DFT results

loss of one O atom from adsorbed CO2 to the Ni/Si-terminated NiSi(111) surface, leaving CO* and O* | rev-vdW-DF2 (remark: this method missed its lab check) | E_TS − E_IS, with the adsorbed reactant as initial state 0.54 eV | E_TS − E(gas-phase reactant) -0.35 eV
β-Si3N4(0001) with surface densities of 6.0 nm⁻² for NH2 and 6.0 nm⁻² for NH, band of the scissor of NH2 bonded to Si (6 modes per cell) at the reacting site before the step N-MoF5* + N2H4 → N-MoF4(NHNH2)* + HF (earlier: MoF6 binds at N-H and loses F as HF; one surface proton had also moved), 1.5 nm² cell | rev-vdW-DF2 (remark: such values missed their lab check in r2SCAN+rVV10) | harmonic freq. (intensity-weighted avg.) 1501 cm-1
amorphous multicomponent oxide with In, Ga and Zn cations in a mole ratio of 1:4:1, O vacancy (charge +1; the missing O was bonded to 3 Ga; nearest metals Ga at 1.7 Å, Ga at 2.0 Å, Ga at 2.1 Å, Ga at 2.8 Å and Ga at 3.4 Å) | LAK on r²SCAN geometries (remark: not checked against measurements; a learned potential made the glass; this form is never the stable one in HSE06) | In, Ga and H hyperfine-induced ESR width (SD of the full spectrum about its centre) 83.7 mT | overall ESR hyperfine broadening from In, Ga and H nuclei (standard deviation σ, single dominant nucleus excluded) 18.1 mT | spin delocalization (participation ratio, fraction of the ~170-atom cell) 0.036
Σ9 (221)[1-10] symmetric tilt grain boundary in CsCl-type NiAl | LAK + Landauer transport (remark: the same calculation in r2SCAN missed its lab check on pure metals' clean boundaries; a lower structure may exist) | RA 1.18 fΩ m² | 1 − T̄ (T̄ = mean electron transmission probability) 55.5 % | area-normalised Landauer conductance, G/A 0.4710 ×10¹⁵ S/m²
inverse spinel Zn2SnO4 in No. 91, Gd atom occupying a Zn lattice site (Gd_Zn), on the 4c site with 4 O neighbours at a mean 1.99 Å | r²SCAN with HSE06 band edges (remark: a further charge may be stable; this method missed its lab check) | maximum stable charge state, q_max 1 e | minimum stable charge q_min 0.00 e
aqueous equilibrium [VOF4]²⁻ + F⁻ ⇌ [VOF5]³⁻ | r²SCAN-D4/SMD//B3LYP-D4 with no outer waters (remark: the same calculation in ωB97M-V/SMD missed its lab check; the method's mean absolute error on like measurements is 8.8 log units) | log10 K_assoc at T = 25 °C -0.3
Ti(N(CH3)2)Cp adsorbed on Al-terminated γ-TiAl(110) | rev-vdW-DF2 (remark: this method missed its lab check) | ΔE_form (ref. Ti(s), CH4(g), NH3(g), H2(g)) 4.58 eV
α-cristobalite SiO2(101) with 4.9 ≡Si-OH per nm² (one OH per surface Si bearing it), etch step (*CH2)2(*O)SiF + H(g) → (*CH2)(*O)SiHF + *CH2• (H• breaking the Si-C back bond, from the Si side; CH2 in place of two of the site's O neighbours), 1.63 nm² cell | r²SCAN+rVV10 | Bader atomic charge of the reacting silicon atom in the transition-state structure 3.08 e | Bader atomic charge of the reacting carbon atom in the transition-state structure -1.14 e | Bader atomic charge of the reacting hydrogen atom in the transition-state structure -0.36 e
bare Ir(111), surface Ir atom (bonded to 9 Ir, and to Si of the adsorbate; 0.1 Å above the adsorbate-free surface's top heavy atom) beside reacted SiMe2Cl2 (split into C2H6ClSi (on Ir) and Cl (on Ir)), coverage 0.98 per nm² | PBEsol ΔSCF on r²SCAN+rVV10 geometries (remark: its lab check passed, but had no case like this; other products may be lower) | E_B(Ir 4f7/2) (E_F = 0, calibrated to one experimental line) 60.47 eV | Ir 4f7/2 relative binding energy (substrate line set to zero) -0.34 eV
ZnO, Cl atom occupying an O lattice site (Cl_O), with the pure elements as reservoirs | r²SCAN with HSE06 band edges (remark: not converged with the cell's size; not checked against measurements) | midgap formation energy 0.72 eV | thermodynamically stable charge state at E_F = E_VBM + E_g/2 1 e
gas-phase dissociative electron attachment e⁻ + SnMe3(CH2tBu) → SnMe2(CH2tBu)⁻ + CH3 | ωB97M-V//ωB97X-D3(BJ) (remark: not checked against measurements) | thermochemical threshold at 0 K 1.32 eV
bare TiN(100), W(CO)6 adsorbed on a full inhibitor layer of butanethiol (bound by BuSH → C4H9S* + ½ H2; 5.6 per nm²), less one molecule per cell,, 1.78 nm² cell, gas at 10 Pa | transition-state theory on optB88-vdW//r²SCAN+rVV10 (remark: not checked against measurements; a structure isn't fully relaxed; the reference layer relaxed to a lower form; with estimated vibrations) | log10 of the equilibrium site occupancy (fraction of sites) by the intact molecule at 250 °C, neglecting reactions -7.5
C2H6 adsorbed on bare monoclinic ZrO2(-111), coverage 0.75 per nm², intact | r²SCAN+rVV10 | slab deformation energy 0.02 eV | distortion energy of the adsorbate, E_dist,ads 0.02 eV | interaction energy (E_int) of the distorted fragments, adsorbate and surface -0.45 eV | nonlocal dispersion contribution to the adsorption energy -0.22 eV
P63mc 4H-SiC with 0.781% substitution of Si by Ge (3.8×10²⁰ cm⁻³), periodic array of neutral dopants, site beside 4 C (hexagonal), at the undoped r2SCAN lattice, site symmetry 3m, no spin-orbit coupling | TASK on r²SCAN geometries (remark: not checked against measurements; another form is close in energy, and other methods may prefer it) | valence-band shift ΔE_v relative to the undoped crystal, aligned at the host cores 0.003 eV | VBM spectral weight 100 % | projection of the VBM state onto Ge 0.3 % | ΔE_CBM (doped minus undoped, host cores aligned) 0.006 eV | spectral weight retained by the conduction band edge 100 % | fraction of the conduction band edge state on germanium 0.5 %
non-crystalline InGaZnO4, In atom (with a share of the trapped electrons; neighbours O at 2.13, 2.18, 2.22 and 2.23 Å; nearest metal Ga at 2.63 Å; 2.56 Å from the defect) at interstitial H (charge -1; as a hydroxyl; nearest metals Zn at 2.3 Å, Ga at 2.3 Å, In at 2.6 Å, Ga at 2.7 Å and Ga at 3.2 Å) | HSE06 ΔSCF on r²SCAN geometries (remark: not checked against measurements; a learned potential made the glass; it may ionize in a larger cell; metals trap two of the electrons, and in HSE06 such forms are almost never as stable as charge +1; includes a lasting rearrangement of the glass; without the cell's charged background, about 0.2 eV higher per unit of positive charge) | core-electron binding energy shift ΔCEBE of In 3d from the In mean in the defect-free film -0.59 eV
MeNH2 adsorbed on bare Rh(111), coverage 1.01 per nm², intact | RPBE | shortest adsorbate–surface N–Rh distance 2.20 Å
diamond cubic Si in Fd-3m, Se on Si's site next to interstitial O, charge +2, Cs symmetry, local vibrational mode: the 2nd highest of 2, mostly of atoms other than the defect's O | r²SCAN | ν_harm(¹⁸O) − ν_harm(¹⁶O) for isotopic substitution of the defect O -3.0 cm-1
pristine (111) facet of Cu, ordered monolayer of the alcohol C8H18O (R-OH → RO* + ½ H2, R = octyl), 5.21 molecules per nm², 2 per cell | optB88-vdW on rev-vdW-DF2 geometries (remark: not checked against measurements) | energy of reaction per attached molecule starting from the unfunctionalised substrate and the gas (negative if downhill) -1.07 eV
amorphous Ga-Zn-O with Ga:Zn = 1:2, O atom (bonded to 4 Zn; 2.85 Å from the defect) at an O vacancy holding one H (charge -1; as H on metal; the missing O was bonded to 2 Ga and 1 Zn; nearest metals Zn at 1.6 Å, Ga at 1.8 Å, Zn at 3.0 Å, Ga at 3.2 Å and Zn at 3.3 Å) | HSE06 on r²SCAN geometries (remark: such values missed their lab check; a learned potential made the glass; metals trap two of the electrons, and in HSE06 such forms are almost never as stable as charge +1) | ¹⁷O quadrupole coupling constant (C_Q) -2.08 MHz
conversion of the ring species cyclo[C(CHCH)CHCHCHCHCH]* to cyclo[C(CHC)CHCHCHCHCH]* with release of H* onto Mo(111) | optB88-vdW//rev-vdW-DF2 (remark: the same calculation in rev-vdW-DF2 missed its lab check) | E_TS − E_IS, with the adsorbed reactant as initial state 0.43 eV
monoclinic (P21/c) Hf0.5Zr0.5O2 with La on 3.12% of the cation sites and Ta on 3.12% of the cation sites, stress-free, one quasi-random Hf15Zr15LaTaO64 cell | LDA | direction-averaged clamped-strain static permittivity 19.1 | lowest eigenvalue of the clamped static dielectric tensor 15.5 | second-largest principal static permittivity at constant strain 19.9 | largest principal static dielectric constant at fixed strain 21.9
wz-GaN:Ca,Ti with 12.5% Ca and 12.5% Ti as percentages of all cation sites, stress-free, one quasi-random Ga36Ca6Ti6N48 cell, lowest unconstrained path found for polarization reversal in 48 formula units | HSE06 on r²SCAN+rVV10 geometries | calculated E_gap (at the transition state) 2.74 eV
Sr4Ti3O10 in the Ruddlesden-Popper structure, (001) film at -2% biaxial strain, space group Cmce, the ideal Ruddlesden-Popper cell's axes a ≤ b, single domain at 0 K and fixed strain | PBEsol (remark: the same calculation in r2SCAN+rVV10 missed its lab check) | mean static dielectric constant ε_0 82.1 | static ε_r perpendicular to the film surface 54.4 | ε_s along a 95.9 | static permittivity in the b direction 95.9 | total (ionic + electronic) dielectric constant in the c direction 54.4
amorphous Al2O3 with 7.2 OH per nm², reaction O-H* + Ru(tmm)(CO)3 → O-Ru(CO)3(tmm·H)* (Ru(tmm)(CO)3 = tricarbonyl(trimethylenemethane)ruthenium), 1.11 nm² cell | HSE06-D3(BJ)//r²SCAN+rVV10 (remark: not checked against measurements; one patch of a glass that a learned potential made; the slab has a lower form) | ΔE_r for forming the adsorbed products from the non-interacting reactants -0.39 eV